When a (1 1 0)-oriented NbCs₂Br₂I₄ surface (C2/m, no. 12) (6.8-Å-thick slab) is calculated with DFT-r2SCAN, the density of states within about 0.2 eV of the Fermi level is 1.178 states/eV per atom.
When Ti₂FeSi₂ (C2/m, no. 12) is calculated with DFT-HSE06, the density of states within about 0.2 eV of the Fermi level is 0.294 states/eV per atom.
When CuAg (P2₁/m, no. 11) is calculated with DFT-r2SCAN, the density of states within about 0.2 eV of the Fermi level is 0.261 states/eV per atom.
We ran r2SCAN+SOC on the (110) surface of MoPt2Ag (P4/mmm) (3.9 Å film) (remark: doubtful) and found that its density of states within about 0.2 eV of the Fermi level is 0.922 states/eV per atom.
We ran BEEF-vdW on VMo₂Se₅Te (Cm, no. 8) and found that its density of states within about 0.2 eV of the Fermi level is 0.307 states/eV per atom, its spin polarisation near the Fermi level is -11.90 % and its largest spin moment on one atom is 0.587 μB.
When a (0 0 1)-oriented Pt₂W surface (Cmcm, no. 63) (9.0-Å-thick slab) is calculated with DFT-PBEsol, the density of states within about 0.2 eV of the Fermi level is 0.770 states/eV per atom.
We ran r2SCAN+rVV10 on a (0001)-oriented Zn₆Ti surface (R3̄m, no. 166) (13.8-Å-thick slab) and found that its density of states within about 0.2 eV of the Fermi level is 0.473 states/eV per atom.
When the (110) surface of TaNi4Al5 (P4/mmm) (8.0 Å film) is calculated with DFT-HSE06 (remark: doubtful), the density of states within about 0.2 eV of the Fermi level is 0.419 states/eV per atom.
When a (110)-oriented film of ZnCoMn₂ (roughly 8 Å in thickness, outermost Zn sites occupied by Ge) is calculated with DFT-PBEsol (remark: doubtful), the density of states within about 0.2 eV of the Fermi level is 0.906 states/eV per atom, the spin polarisation near the Fermi level is 27.18 % and the largest spin moment on one atom is 3.238 μB.
We ran BEEF-vdW on Bi₂RhY (P4/nmm, no. 129) and found that its density of states within about 0.2 eV of the Fermi level is 0.697 states/eV per atom.
When a (1 0 1)-oriented WTi₄Ge₃ surface (I4/mcm, no. 140) (4.5-Å-thick slab) is calculated with DFT-PBEsol, the density of states within about 0.2 eV of the Fermi level is 1.059 states/eV per atom.
We ran DFT-HSE06 on Bi₄AuPd₂ (R3̄m, no. 166) and found that its density of states within about 0.2 eV of the Fermi level is 0.338 states/eV per atom.